Simulation summary

bare Ti(0001) surface, ordered monolayer of the phosphonic acid C12H27O3P (R-PO(OH)2 → RPO3H* + ½ H2, R = dodecyl), 3.37 molecules per nm², 1 per cell / rev-vdW-DF2 (remark: not checked against measurements; r2SCAN+rVV10's magnetism here may be an artefact) / work function of the bare surface: 4.60 eV